Calculated properties

SiBr2CH3* → CH3* + SiBr2* on the Si-terminated HfSi(210) surface (b < c < a); rev-vdW-DF2; d(C–Si) at the transition state for the bond being cleaved: 3.07 Å; imaginary frequency of the transition state (magnitude, rigid slab): 85 cm⁻¹; net Bader charge of the adsorbate at the transition state: -0.91 e; ZPE correction to the forward barrier: -0.07 eV